r2SCAN+rVV10//rev-vdW-DF2 run on c-[C(CH2CH3)(SiI2)CHCHCHCH] adsorbed on NiSi2(111) with Si termination (remark: the same calculation in rev-vdW-DF2 missed its lab check) finished: formation energy relative to CH4(g), SiH4(g), HI(g) and H2(g) = 4.78 eV
LDA on PBEsol geometries run on LuAl3 [Pm-3m], antisite mixing between the sublattices, long-range atomic order 0.00, ordered limit 1, random limit 0 (remark: the lattice partly rebuilt itself on relaxing; a cell changed shape, which a film might not allow) finished: electronic density of states at the Fermi energy, N(E_F) = 0.48 states/(eV atom), per-atom energy increase over the pristine crystal = 0.235 eV per atom
ωB97M-V/SMD//B3LYP-D4 run on the aqueous cleavage of the Si-C bond of Si(OH)3-CH2Cl (a cluster model of a low-k film, as made or after a plasma) by HF2⁻, 3 further explicit waters, etchant at 1 mol/L, associative path (remark: this method missed its lab check; the change with temperature is unreliable) finished: largest free energy barrier at 80 °C measured from the reactants or any preceding minimum = 139.2 kJ mol⁻¹, log10 of the Eyring rate constant per bond (s⁻¹) at 80 °C and 1 M etchant = -7.7
PBE0-D3(BJ) run on gas-phase reaction W(vtms)(CO)5 → W(CO)5 + SiMe3(vinyl), vtms: vinyltrimethylsilane finished: r_min(W–C), leaving ligand, reactant = 2.402 Å, longest W-C bond length to the leaving ligand in the reactant = 2.430 Å, summed Wiberg-Mayer bond order to the departing ligand = 0.62, Bader fragment charge of the leaving ligand before dissociation = -0.09 e, vertical bond dissociation energy, electronic energy only = 195 kJ mol⁻¹
r2SCAN-D4//ωB97X-D3(BJ) run on H⁻ + Ir(CO)⁺ ion-pair channel of gas-phase IrH(CO) under electron impact (remark: not checked against measurements; includes a large, rough spin-orbit shift) finished: thermochemical reaction threshold ΔE(0 K) = 10.85 eV
CCSD(T)//ωB97X-D3(BJ) run on Zn(CH3)2 + N2H4 → Zn(NH2NH)(CH3) + CH4 (gas-phase protonolysis) (remark: the same calculation in ωB97M-V missed its lab check on activation energies; its basis overbinds saddles with such heavy atoms, so the barrier is probably too low) finished: activation enthalpy at 298 K relative to the separated reactants on the singlet surface = 96.5 kJ mol⁻¹
ωB97M-V//r2SCAN+rVV10 run on amorphous SiO2 with 4.1 OH per nm², bis(cyclopentadienyl)ruthenium adsorbed on a full inhibitor layer of trimethoxy(propyl)silane (bound by Si(nPr)(OMe)3 + H* → SiC5H13O2* + CH4O; 2.8 per nm²), 1.45 nm² cell (remark: not checked against measurements; one patch of a glass that a learned potential made; the slab has a lower form) finished: adsorption energy of the intact molecule, negative when bound = -0.57 eV
r2SCAN+rVV10 run on pristine am-InGaZnO4 surface, surface Ga atom (bonded to 4 O, and to O of the adsorbate; 2.2 Å below the adsorbate-free surface's top heavy atom) beside intact adsorbed MoO2Cl2, θ = 0.86 nm⁻² (remark: one small patch, and a learned potential made the glass; partly dissociated, with a bond stretched by over 18%; at best metastable, as a reacted form is lower) finished: Ga-O bond length (min) = 1.81 Å, longest Ga–O bond length = 1.94 Å, substrate–adsorbate bond distance d(Ga–O) = 2.21 Å
binary-encounter-Bethe (BEB) theory on Hartree-Fock orbitals with an ωB97M-V threshold run on gaseous SnH2F, name: fluorodihydridotin (remark: not checked against measurements) finished: total ionisation cross section σ_ion for 70 eV electrons = 5.35 Å², total ionisation cross section σ_ion for 100 eV electrons = 5.18 Å², total ionisation cross section σ_ion for 200 eV electrons = 4.12 Å², total ionisation cross section σ_ion for 500 eV electrons = 2.45 Å², total ionisation cross section σ_ion for 1000 eV electrons = 1.49 Å²
PBEsol run on TiO2 in the rutile structure, (100) film clamped to the lattice of RhO2, space group Pnn2, the ideal rutile cell's axes (remark: not checked against measurements) finished: cell parameter a = 4.585 Å, lattice parameter b = 4.467 Å, lattice parameter c = 3.080 Å, V/Z = 31.54 Å3
r2SCAN ΔSCF on r2SCAN+rVV10 geometries run on uncovered (0001) face of ruthenium, surface Ru atom (bonded to H and 9 Ru, and to Si of the adsorbate; 0.1 Å above the adsorbate-free surface's top heavy atom; one of 3 alike) beside reacted SiH4 (split into SiH (on Ru) and 3 × H (on Ru)), θ = 0.99 nm⁻² (remark: its lab check passed, but had no case like this; other products may be lower) finished: Ru 3d5/2 binding energy (referenced to the Fermi level, calibrated to one measured line) = 279.64 eV, Ru 3d5/2 binding energy shift relative to the substrate peak = -0.36 eV, ΔBE_initial(Ru 3d5/2) vs. substrate peak = -0.37 eV, final-state component of the Ru 3d5/2 CLS (referenced to the substrate line) = 0.01 eV
rev-vdW-DF2 run on H2_ads → 2 H_ads on Mo(110) (N(CH3)2 precoverage = 2.7 nm⁻²), surface cell area 1.12 nm² (remark: this method missed its lab check on clean surfaces' barriers; the top lies below the separated reactants or products) finished: reverse barrier height, E_b,rev, from products at infinite separation on the surface = 1.10 eV, transition-state energy referenced to the vapour-phase reactant = -0.41 eV, change in transition-state energy from the clean surface, with both energies relative to the gas = -0.08 eV
binary-encounter-Bethe (BEB) theory on Hartree-Fock orbitals with an ωB97M-V threshold run on gaseous GaH3(py), name: trihydrido(pyridine)gallium (remark: not checked against measurements) finished: maximum total electron-impact ionization cross section = 15.6 Å², incident electron energy at maximum ionization cross section = 75 eV
r2SCAN molecular dynamics run on HfO2, recoiling Hf atom, monoclinic baddeleyite structure, axes a < b < c, β = 99°, bonded to 7 O, 192-atom cell at 0 K, kicked along [1 0.27 -0.19], 39° from pointing at a bonded neighbour, on a line that passes 0.9 Å from the O atom 4.3 Å ahead, one trajectory after a recoil of 11.9 eV (remark: may be off, as a trajectory didn't conserve energy well) finished: time at which the potential energy reaches its maximum = 100.9 fs, distance between the recoiling atom and its original site at the time of maximum PE = 1.65 Å, minimum Hf–Hf distance reached in the cell = 2.91 Å, shortest Hf-O interatomic distance in the supercell during the trajectory = 1.78 Å, minimum O–O distance reached in the cell = 2.20 Å
r2SCAN run on N_O in amorphous In-Ga-Zn-O (In:Ga:Zn = 3:1:2), parent site O, CN = 4: Ga (1.95 Å), In (2.08, 2.19, 2.27 Å) (remark: a learned potential made the glass; not checked against measurements, and a related check on crystals missed; a single hole may be bound too weakly; one site in one model) finished: donor ionization energy (0/+) = 0.11 eV, E_CBM - E(-/0) = 0.72 eV, E(0/+) - E_VBM = 1.06 eV, acceptor ionization energy (-/0) = 0.45 eV
transition-state theory on r2SCAN-D4//PBE0-D3(BJ) run on gas-phase reaction SiH3Me → SiHMe + H2 (remark: not checked against measurements; the saddle lies below the separated products) finished: log10 k∞ (s⁻¹) at 200 °C = -12.6, log10 k∞ (s⁻¹) at 300 °C = -7.9, log10 k∞ (s⁻¹) at 400 °C = -4.6
optB88-vdW//rev-vdW-DF2 run on vanadium disilicide (VSi2) [P6222], (10-12) surface plane, outer planes as cut: VSi/V/VSi/Si at depths of 0.0/0.4/0.8/1.2 Å (remark: not checked against measurements) finished: workfunction = 4.26 eV [measured: VSi2 (P6222): work function 3.2 eV (298 K)]
TASK on r2SCAN geometries run on selenium-doped R3m InGaZnO4 with a dopant concentration of 3.1×10²¹ cm⁻³ (6.25% of the oxygen sites), crystal with Ga and Zn in separate layers, periodic array of neutral dopants, site beside 1 Ga and 3 Zn, at the undoped r2SCAN lattice, site symmetry 3m, no spin-orbit coupling (remark: not checked against measurements; another form is close in energy, and other methods may prefer it) finished: theoretical gap between occupied and unoccupied bands of the doped supercell at the sampled k-points = 2.105 eV
PBEsol run on HfO2 with the monoclinic P21/c structure, Sm acceptors on 6.25% of the cation sublattice, O-site vacancies (1.56%) providing charge compensation, fully relaxed Hf30Sm2O63 supercell, one special quasi-random structure (remark: not checked against measurements) finished: shortest edge length of the pseudo-cubic unit cell = 5.142 Å, intermediate pseudocubic lattice parameter = 5.190 Å, largest pseudocubic lattice parameter = 5.307 Å
PBEsol on r2SCAN geometries run on pentatitanium trisilicide (Ti5Si3) [P63/mcm], molybdenum atom occupying a silicon lattice site (Mo_Si) (remark: not checked against measurements) finished: defect formation energy of dissolved Mo, chemical potentials fixed by bulk Mo and bulk Si = 3.21 eV
r2SCAN run on amorphous In-Ga-Zn oxide (In:Ga:Zn = 3:1:1), O atom (bonded to 3 In and 1 Zn; 2.66 Å from the defect) at interstitial H (charge -1; as a hydroxyl; nearest metals In at 2.4 Å, In at 2.5 Å, In at 2.9 Å, Ga at 2.9 Å and Ga at 3.3 Å) (remark: such values missed their lab check; a learned potential made the glass; metals trap two of the electrons, and in HSE06 such forms are almost never as stable as charge +1) finished: nuclear quadrupole coupling constant C_Q of ¹⁷O = 3.34 MHz, asymmetry η_Q of the quadrupole coupling tensor = 0.72
harmonic transition-state theory on r2SCAN+rVV10//rev-vdW-DF2 run on the reaction AlClI* → AlCl* + I* on Al/Ir-terminated IrAl(110) (remark: the same calculation in rev-vdW-DF2 missed its lab check on barriers; DFT didn't follow the whole path) finished: log₁₀ of the forward rate constant k_f (s⁻¹) at 200 °C = 11.1, log₁₀ of the forward rate constant k_f (s⁻¹) at 300 °C = 11.3, log₁₀ of the forward rate constant k_f (s⁻¹) at 400 °C = 11.4, log10 of the reverse reaction rate per site in s⁻¹ at unit coverages and 300 °C = 6.1
r2SCAN run on a-InGaO (In:Ga = 1:5), O atom (bonded to 3 Ga; 3.69 Å from the defect) at interstitial H (charge -1; as H on metal; nearest metals Ga at 1.5 Å, Ga at 2.8 Å, Ga at 3.1 Å, Ga at 3.3 Å and In at 3.4 Å) (remark: not checked against measurements; a learned potential made the glass; usually not the lowest form at this charge; without the cell's charged background, about 0.2 eV higher per unit of positive charge; with the core hole its sign may differ) finished: initial-state chemical shift of the O 1s binding energy from its mean in the defect-free film = 0.00 eV, initial-state chemical shift of the O 1s XPS binding energy from the same atom's defect-free value = 0.04 eV
transition-state theory on rev-vdW-DF2 with r2SCAN+rVV10's prefactor run on isolated F adatom on single-layer WSe2 (remark: the same calculation in r2SCAN+rVV10 missed its lab check on barriers; only a scale, as the barrier is under 3 kT) finished: hopping rate per path in the easiest direction at 100 °C = 3.9e+11 s⁻¹, hopping rate per path in the easiest direction at 250 °C = 8e+11 s⁻¹, hopping rate per path in the easiest direction at 400 °C = 1.2e+12 s⁻¹
a collision-limit estimate on r2SCAN-D4//PBE0-D3(BJ) run on gas-phase reaction Mg(tBu)2 → Mg(tBu) + tBu (remark: not checked against measurements) finished: log10 of an upper bound on the high-pressure rate constant in s⁻¹ at 200 °C = 2.7, log10 of an upper bound on the high-pressure rate constant in s⁻¹ at 300 °C = 5.7, log10 of an upper bound on the high-pressure rate constant in s⁻¹ at 400 °C = 7.8
r2SCAN+rVV10 run on carbon-doped oxide (SiCOH) with one CH3 for every three Si (amorphous Si30C10O55H30 model), reaction Si-O + HF → Si-F + H-O of one molecule with one Si-O bond, cleavage of one 1.63 Å bond chosen for a low-lying product, between an attacked Si bonded to 3 O and 1 C and a leaving O bridging 2 Si at an angle of 151° (remark: this method missed its lab check on reaction energies; the glass is a bond-switching model) finished: ΔG of reaction at 25 °C, 1 bar per gas = -0.47 eV, ΔG of reaction at 400 °C, 1 bar per gas = 0.09 eV, ΔG of reaction at 900 °C, 1 bar per gas = 0.79 eV
r2SCAN+rVV10 with PBEsol's Born charges and ε∞ run on rutile TiO2 with 2 Er for Ti and 1 O vacancy in 16 formula units, lowest arrangement found, stress-free, space group P1, the ideal rutile cell's axes a ≤ b, single domain at 0 K and fixed strain (remark: this method missed its lab check; the rutile cell can't hold a distortion that may lower it; the cell is polar, so this may be a frozen ferroelectric's response; undoped rutile TiO2 comes out much too soft) finished: average static permittivity ⟨ε_s⟩ = 91.3, static dielectric constant ε_0 in the a direction = 66.6, b-axis static k value = 66.7, zero-frequency relative permittivity for E ∥ c = 141
r2SCAN-D4//ωB97X-D3(BJ) run on reactant complex of the gas-phase abstraction Ir(MeCp)(chd) + NH2 → Ir(cyclo[C(CH2)CHCHCHCH])(chd) + NH3, doublet; chd: 1,3-cyclohexadiene (remark: not checked against measurements) finished: relative enthalpy at 298 K (vs. separated reactants) = -9.5 kJ mol⁻¹
HSE06 ΔSCF on r2SCAN+rVV10 geometries run on bare Ge(100) in the p(2×2) buckled-dimer reconstruction, N atom (bonded to 2 C, and to Ge of the surface) of intact adsorbed pyridine, θ = 0.78 nm⁻² (remark: not checked against measurements; less sure, as electrons probably drifted into a level that the hole pulls down) finished: core-level N 1s binding-energy shift (relative to N bonded to 2 C in gaseous pyridine) = 0.53 eV
CCSD(T)//ωB97X-D3(BJ) run on gas-phase dissociative ionization e⁻ + AlH3(SMe2) → AlH2(SMe2) + H⁺ + 2 e⁻ (remark: not checked against measurements) finished: thermochemical reaction threshold ΔE(0 K) = 17.26 eV
LAK run on fcc Ir [Fm-3m], r2SCAN structure finished: ρ₀λ product (constant mean free path approximation) = 3.79 ×10⁻¹⁶ Ω m²
r2SCAN run on molybdenum mononitride (MoN) [Pnma] finished: mean Bader charge on molybdenum = 1.48 e, mean Bader charge on nitrogen = -1.48 e